Compound & Symmetry & Method & Threshold energy for direct absorption of 1 per micrometer [eV] & Calculated energy difference ΔE (absorption onset minus band gap) [eV] & Threshold energy for direct absorption of 10 per micrometer [eV] & α_dir(589 nm) [per μm] & Theoretical maximum power conversion efficiency of a 0.5 μm thick solar cell from direct absorption [%] \\
\hline
MnFeSi₂O₆ & C2/c & r²SCAN+U shifted to the HSE06 gap & 4.35 & 0.60 & 6.09 & 0.00 & 0.0 \\
LiAcOTe & P4/nmm & r²SCAN shifted to the HSE06 gap + spin-orbit coupling & 3.59 & 0.78 & 4.05 & 0.00 & 0.9 \\
SrThV₂O₈ & I4̄m2 & r²SCAN shifted to the HSE06 gap & 4.78 & 0.21 & 5.16 & 0.00 & 0.0 \\
C₁₄H₈Br₂F₂O₂ & P2₁/c & r²SCAN+rVV10 shifted to the HSE06 gap & 4.88 & 0.00 & 5.06 & 0.00 & 0.0 \\
Ba3Sb2S7 & C2/c & r²SCAN+rVV10 shifted to the HSE06 gap & 2.84 & 0.07 & 3.53 & 0.00 & 6.3 \\
C12H18O5 & Pc & r²SCAN+rVV10 shifted to the HSE06 gap & 4.85 & 0.15 & 4.98 & 0.00 & 0.0 \\
YCrSeO₆ & P3̄1c & r²SCAN+U shifted to the HSE06 gap & 3.96 & 0.14 & 4.20 & 0.00 & 0.0 \\
Tl₂PuF₆ & P4₂/mnm & r²SCAN shifted to the HSE06 gap & 3.41 & 0.09 & 5.76 & 0.00 & 0.7 \\
C₁₀H₈N₄O₆V & P2₁ & r²SCAN+rVV10 shifted to the HSE06 gap & 3.33 & 0.23 & 3.35 & 0.00 & 1.5 \\
Rb₃Y₃PuO₈ & R3̄m & r²SCAN shifted to the HSE06 gap & 3.60 & 0.28 & 6.04 & 0.00 & 0.7 \\
Sr₃LaRhO₆ & R3̄c & r²SCAN shifted to the HSE06 gap & 3.87 & 0.13 & 4.17 & 0.00 & 0.1 \\
K₂VBr₂F₄ & Fmmm & r²SCAN+U shifted to the HSE06 gap & 3.72 & 0.90 & 3.83 & 0.00 & 1.0 \\